First-principles data

- Ag3CrTe4 [No. 215]: LDA total magnetic moment per atom 0.14 μ_B/atom
- Fe3Zn [P4/mmm]: r2SCAN+SOC total magnetic moment per atom 2.04 μ_B/atom
- MnCo3Fe2 [No. 99]: r2SCAN total magnetic moment per atom 2.42 μ_B/atom
- Ba2GdTaO6 [Fm-3m]: DD-r2SCANH total magnetic moment per atom 0.70 μ_B/atom
- PdNiMnS6 [No. 149]: r2SCAN+rVV10 (remark: not the ground state) total magnetic moment per atom 0.33 μ_B/atom
- Cs2MoOBr5 [I4mm]: N12-SX total magnetic moment per atom 0.11 μ_B/atom
- VSeTe [No. 156]: LDA total magnetic moment per atom 0.34 μ_B/atom
- RhFeSi2 [No. 123]: PBEsol total magnetic moment per atom 0.18 μ_B/atom
- MoSe2 [Pa-3]: HSE06 total magnetic moment per atom 0.67 μ_B/atom
- ZnCoMn2 [No. 99]: r2SCAN total magnetic moment per atom 2.20 μ_B/atom
- Zn4TiZr [No. 216], under biaxial strain of +2.25% in the (001) plane: BLYP total magnetic moment per atom 0.33 μ_B/atom
- Sn2FeLiO6 [No. 146]: r2SCAN0 (remark: not the ground state) total magnetic moment per atom 0.50 μ_B/atom
- Ti3Cr2Si2C7 [R3m], on the lattice of Ti3Mo2Si2C7: PBEsol total magnetic moment per atom 0.23 μ_B/atom
- Ni6Rh3Sc2Y [No. 12]: HSE12 (remark: doubtful: it relaxed to a cell whose proportions differ from the given one's by over 8%) total magnetic moment per atom 0.34 μ_B/atom
- Ir3Fe [No. 69]: mBEEF total magnetic moment per atom 0.85 μ_B/atom
- MoYO3 [No. 62], uniaxial [001] strain of +2.4%: HSE06 (remark: not the ground state) total magnetic moment per atom 0.60 μ_B/atom
- In2CoPd [No. 225]: LDA total magnetic moment per atom 0.09 μ_B/atom
- Fe2GdSi2 [No. 139]: PBEsol total magnetic moment per atom 1.40 μ_B/atom
- PtCo2FeN [No. 123]: HSE06 total magnetic moment per atom 1.45 μ_B/atom
- cerium oxyselenide [No. 164]: LDA+U total magnetic moment per atom 0.40 μ_B/atom
- IrPdO4 [Cmmm], +2.25% biaxial strain in the (001) plane, other dimensions held: AM05 total magnetic moment per atom 0.00 μ_B/atom
- Bi2CoO6 [No. 162], uniaxial [0001] strain of +0.8%: HSE06 total magnetic moment per atom 0.33 μ_B/atom
- AlCoIrZr [No. 216], under biaxial strain of -1.2% in the (001) plane: HSE06 total magnetic moment per atom 0.25 μ_B/atom
- Co4NiTi [No. 216]: r2SCAN (remark: doubtful) total magnetic moment per atom 1.05 μ_B/atom